Computed values

Calculations on N-for-O substitution near the interface of a-SiO₂ capping a-InGaZnO₄ (model 2) (d_int = 1.5 Å (in a-InGaZnO₄, from interface #1)) with r²SCAN (remark: one site in one model; the glass itself may hold the carrier; includes a wider rearrangement of the stack; an unsure charge correction; the same calculation in HSE06 missed its lab check) yield a thermodynamic transition level ε(+5/+1) relative to the valence band maximum of amorphous InGaZnO₄ of 0.93 eV.

Calculations on N replacing O, plus added F, near the interface of an amorphous Al₂O₃ layer on amorphous InGaZnO₄ (d_int = 6.5 Å (in a-InGaZnO₄, from interface #1)) with HISS (remark: one site in one model; the glass itself may hold the carrier; includes a wider rearrangement of the stack; its depth differs with its charge; the same calculation in HSE06 missed its lab check) yield a thermodynamic transition level ε(+2/-2) relative to the valence band maximum of amorphous InGaZnO₄ of 3.02 eV and a thermodynamic transition level ε(+1/-2) relative to the valence band maximum of amorphous InGaZnO₄ of 3.06 eV.